gaseous NbF5(py)⁻, doublet, anion of: pentafluoro(pyridine)niobium by ωB97X-D3(BJ) → highest fluorine atomic spin population (Hirshfeld) 0.05, Hirshfeld group spin population of the pyridine fragment 0.03